First-principles data

DFT (r2SCAN) predicts that MnNi4Si6 (I-42m) has a magnetic moment per atom of 0.36 μ_B/atom.
hybrid DFT (HSE06) gives a (110)-oriented film of Al3Ni2Mn (about 8 Å thick, with In for the outermost Al) a magnetic moment per atom of 0.50 μ_B/atom.
hybrid DFT (HSE06) gives the (101) facet of tetragonal TlCo2Se2 (I4/mmm, No. 139) (7.3 Å film) (remark: doubtful: the run may have ended in a false, metastable or unconverged electronic or spin state) a magnetic moment per atom of 0.00 μ_B/atom.
hybrid DFT (HSE06) gives the (100) facet of double perovskite OsCoSr2O6 (I4/m, No. 87) (11.0 Å film) (remark: doubtful) a magnetic moment per atom of 0.00 μ_B/atom.
hybrid DFT (HSE06) predicts that the (11-20) surface of CoPtNiAl (R3m) (8.1 Å film) has a magnetic moment per atom of 0.67 μ_B/atom.
DFT-PBEsol gives the (001) surface of Mn5Ga6 (Immm) (5.9 Å film) a magnetic moment per atom of 1.25 μ_B/atom.
DFT-PBEsol gives the (11-20) surface of TbAl2Si2 (P-3m1) (4.2 Å film) a magnetic moment per atom of 1.15 μ_B/atom.
HSE12s gives the (11-20) facet of trigonal Cu5Ni (P-3m1, No. 164) (3.8 Å film) a magnetic moment per atom of 0.17 μ_B/atom.
hybrid DFT (HSE06) gives Fe2Pt3Ni (P4/mmm) a magnetic moment per atom of 1.47 μ_B/atom.
HSE12 predicts that tetragonal Al4Pd3Mn (P4/mmm, No. 123) has a magnetic moment per atom of 0.43 μ_B/atom.
hybrid DFT (HSE06) predicts that the (111) surface of CoPt3 (Pm-3m) (8.8 Å film) has a magnetic moment per atom of 0.90 μ_B/atom.
DFT-PBEsol predicts that the (100) facet of tetragonal NiCo3 (I4/mmm, No. 139) (5.2 Å film) has a magnetic moment per atom of 1.48 μ_B/atom.
LDA+SOC predicts that rhombohedral VNb3Te8 (R-3m, No. 166) (remark: not the ground state) has a magnetic moment per atom of 0.14 μ_B/atom.
DFT-PBEsol gives the (100) facet of monoclinic Ni2PdCoFe2 (C2/m, No. 12) (3.8 Å film) a magnetic moment per atom of 1.62 μ_B/atom.
DFT-PBEsol gives the (100) facet of orthorhombic CrThS3 (Pnma, No. 62) (14.2 Å film) (remark: not the ground state) a magnetic moment per atom of 0.60 μ_B/atom.
DFT-PBEsol gives orthorhombic GaRu8V4Si3 (Pmmm, No. 47) a magnetic moment per atom of 0.05 μ_B/atom.
hybrid DFT (HSE06) predicts that a (10-10)-oriented film of InPt2Gd (about 8 Å thick, with Y for the outermost Gd) has a magnetic moment per atom of 0.90 μ_B/atom.
DFT (r2SCAN) predicts that a sheet of HfVS2Se2 (Pm) (1 layer) has a magnetic moment per atom of 0.18 μ_B/atom.
TASK predicts that the (001) facet of tetragonal Au2Tm (I4/mmm, No. 139) (9.0 Å film) has a magnetic moment per atom of 0.46 μ_B/atom.
mBEEF predicts that the (001) facet of tetragonal RhU2C2 (I4/mmm, No. 139) (12.3 Å film) has a magnetic moment per atom of 0.56 μ_B/atom.
DFT (r2SCAN) predicts that the (110) facet of cubic IrRuMnNb (F-43m, No. 216) (8.7 Å film) has a magnetic moment per atom of 1.10 μ_B/atom.
DFT-PBEsol gives a (010) film of V2FePt3 (about 11 Å thick ({110} on the underlying tetragonal axes), with Pd for the outermost Pt) (remark: doubtful) a magnetic moment per atom of 0.02 μ_B/atom.
AM05 gives Mn2V2Cr3Ru (Pmmm) (remark: doubtful) a magnetic moment per atom of 0.22 μ_B/atom.
r2SCAN+D3(BJ)-ATM gives the (001) facet of tetragonal VOF (P4_12_12, No. 92) (4.6 Å film) a magnetic moment per atom of 0.67 μ_B/atom.